With r2SCAN+rVV10, we obtain for the (101) surface of BaO3 (space group P-421m) an E_surf of 0.73 J m⁻².

Calculations on the (010) surface of Sc4Se3SCl4 (space group Pm) with r2SCAN+D4 yield an E_surf of 0.66 J m⁻².

Calculations on the (001) surface of La5Si3 (space group I4/mcm) (another cut) with r²SCAN yield an E_surf of 0.81 J m⁻².

With r²SCAN, we obtain for the (111) tetragonal Ti4CuAl11 surface (space group I4/mmm, No. 139) an E_surf of 1.41 J m⁻².

Calculations on the (121) tetragonal La32CTe23 surface (space group I-4, No. 82) with r2SCAN+rVV10 yield an E_surf of 0.93 J m⁻².

With r²SCAN, we obtain for the (211) surface of Ca5MgHfO8 (space group Immm) (remark: may be polar) an E_surf of 1.41 J m⁻².

Calculations on the (021) orthorhombic Zr4NbSi4 surface (space group Pnma, No. 62) with r²SCAN yield an E_surf of 2.07 J m⁻².

Calculations on the (0001) hexagonal KLa3Te4 surface (space group P63/mmc, No. 194) with r2SCAN+rVV10 yield an E_surf of 0.47 J m⁻².